1. W₂SSe₃ in Pmn2₁, neutral Se vacancy (VSe) (site 2 of 3), 24-atom cell, from the pure elements: r²SCAN+D3(BJ) formation energy 3.1 eV
2. Zn₄CdS₅ in Cm, neutral Zn vacancy (VZn) (site 1 of 4), 30-atom cell, from the pure elements: PBE formation energy 4.0 eV